First-principles data

At the r²SCAN level, ZrNi2Si2 [I4/mmm, No. 139] shows a mean density of states in a window of roughly ±0.2 eV centred on EF of 0.548 states/eV per atom. At the r²SCAN level, substitutional sodium on the scandium site in Sc2C (discandium carbide) [P-3m1, trigonal] (1 in 18) shows a mean density of states in a window of roughly ±0.4 eV centred on EF of 0.672 states/eV per atom. According to AM05, a H_O center (site 3 of 4) in Ag2CuAsO4 [P1, No. 1] (1 in 16) (remark: doubtful: it includes the strain energy of another functional's geometry) has an energy of substitution of 1.42 eV. According to HSE06, LaZnAsN [P63mc, No. 186] (remark: doubtful: it includes the strain energy of another functional's geometry) has an enthalpy of formation of -0.73 eV atom⁻¹.